Simulation summary

1. amorphous SiO$_{2}$ surface with 4.1 OH groups per nm², band of the bend of OH bonded to Si (mixed with the motion of the slab's own bonds; the higher in wavenumber of 2 such; one mode per cell) at the reacting site before the step O-H* + SiH2I2 → O-SiH2I* + HI, simulation cell of 1.5 nm²: rev-vdW-DF2 (remark: such values missed their lab check in r2SCAN+rVV10; one small patch, and a learned potential made the glass; less sure, as it couples to atoms that were held) harm. freq. 852 1/cm